First-principles data

- gas-phase reaction Ru(nacnac)3 → Ru(nacnac)2 + nacnac, nacnac: N,N'-dimethyl-2,4-pentanediiminato: PBE0-D3(BJ) r(Ru-N), leaving ligand, reactant geometry 2.120 Å, cumulative Wiberg-Mayer bond order of the leaving ligand to the remaining fragment 0.85, net Bader charge on the leaving group in the reactant -0.54 e, electronic bond dissociation energy without fragment relaxation 469 kJ/mol
- the gas-phase reaction Ru(CO)4(NH3) → Ru(CO)4 + NH3: PBE0-D3(BJ) r(Ru-N), leaving ligand, reactant geometry 2.208 Å, cumulative Wiberg-Mayer bond order of the leaving ligand to the remaining fragment 0.32, compliance-based force constant of the bond that breaks 137 N/m, net Bader charge on the leaving group in the reactant 0.17 e, electronic bond dissociation energy without fragment relaxation 169 kJ/mol
- gas-phase reaction Ru(CO)4(N2) → Ru(CO)4 + N2: PBE0-D3(BJ) r(Ru-N), leaving ligand, reactant geometry 2.043 Å, cumulative Wiberg-Mayer bond order of the leaving ligand to the remaining fragment 0.42, compliance-based force constant of the bond that breaks 151 N/m, net Bader charge on the leaving group in the reactant -0.09 e, electronic bond dissociation energy without fragment relaxation 113 kJ/mol